SrNiYTaO6 (space group #216) was studied in r2SCAN meta-GGA (remark: doubtful), where its directional harmonic mean hole mass ⟨1/m_h*⟩⁻¹ equals 0.735 m_0.

SrHOBr (space group #186) was studied in DFT (PBEsol), where its computed bandgap equals 4.37 eV.

Within r2SCAN+SOC, vanadium tantalum sulfide (VTaS4) (space group #18) (remark: doubtful: it includes the strain energy of another functional's geometry) is found to have a total energy with respect to the P2/c-ordered phase of -0.565 meV atom⁻¹.

Within PET-OMat-S (machine-learned potential), MgCo2BiO6 (space group R3) is found to have an isotropic shear modulus μ (Hill approximation) of 69.54 GPa, an E_Hill of 177.7 GPa, an elastic modulus C11 of 275.0 GPa, an elastic modulus C12 of 124.4 GPa, an elastic modulus C13 of 87.22 GPa and an elastic modulus C33 of 139.9 GPa.